First-principles data

Cmcm ZrSi₂(021)/R3̄c Zr₃O(101̄1) stack / r2SCAN+rVV10 / work of interfacial separation 3.20 J/m2 / shortest interatomic distance across the interface 2.58 Å / contact potential difference Φ(ZrSi₂) − Φ(Zr₃O) 1.67 eV